Calculated properties

HSE run on LaZrBiO6 (P312, trigonal) finished: calculated smallest direct gap = 3.761 eV
LAK run on Pb5Se4Te (R-3m, rhombohedral), at 4 GPa finished: calculated smallest direct gap = 0.855 eV
AM05 run on KNa2Au3P2 (R-3m, rhombohedral), +3% shear strain between [1-100] and [0001] finished: calculated smallest direct gap = 0.719 eV
LDA run on SiH4 (I-43m, cubic) finished: calculated smallest direct gap = 5.848 eV
HSE06+D3(BJ) run on GeSbSe3 (R-3, rhombohedral), +0.5% uniaxial strain along [1-100] finished: calculated smallest direct gap = 0.357 eV, energy relative to the unstrained cell = 0.130 meV/atom, uniaxial stress, positive in tension = 0.321 GPa
HSE run on Zn2AgInTe4 (I-42m) finished: calculated smallest direct gap = 1.452 eV
MGGAC run on LiZnPO4 (I-4, tetragonal) finished: calculated smallest direct gap = 6.199 eV
HSE run on K4CaSnSe2Te2 (Pm, monoclinic), on the lattice of K4SnPbSe2Te2 finished: calculated smallest direct gap = 1.947 eV
r²SCAN run on GeClBr (C2/m), at 1 GPa finished: calculated smallest direct gap = 2.700 eV
HSE run on CsInW2O8 (P-3m1, trigonal), -3% biaxial strain in the (10-10) plane finished: calculated smallest direct gap = 6.239 eV
HSE run on CsMg4P3 (P4/mmm, tetragonal) finished: calculated smallest direct gap = 2.088 eV
HSE run on Ba4Pd4Te3Se (Imm2, orthorhombic), +2% biaxial strain in the (010) plane finished: calculated smallest direct gap = 0.565 eV, energy relative to the unstrained cell = 9.317 meV/atom, mean in-plane stress, positive in tension = 2.533 GPa